Computed values

| formula | case | method | remark | core-level Hf 4f7/2 binding energy (from the vacuum level of the adsorbate-free surface, calibrated to one measured line) [eV] |
|---|---|---|---|---|
| aminated monoclinic HfO2(001) (bridging NH2: 3.8 nm⁻², bridging OH: 3.8 nm⁻²) | surface Hf atom (bonded to 6 O, and to O of the adsorbate; 1.6 Å below the adsorbate-free surface's top heavy atom) beside reacted atomic O (turned into H2NO (with NH2 from the slab, on Hf)), adsorbed at an areal density of 0.95/nm² | HSE06 ΔSCF on r2SCAN+rVV10 geometries | its lab check passed, but had no case like this; the surface is metastable, as it has a lower form; its calibration, in a metal, may not carry over; other products may be lower; less sure for a transition metal in a compound | 20.78 |